Calculations on triclinic C₁₄H₁₃BrCl₂N₂O₂PtS [P-1] with r2SCAN+rVV10 yield a formation energy of -0.17 eV atom⁻¹.
Calculations on monoclinic C₁₀H₂₂N₄S₂ [P2₁/c] with r2SCAN+rVV10 yield a formation energy of -0.13 eV atom⁻¹.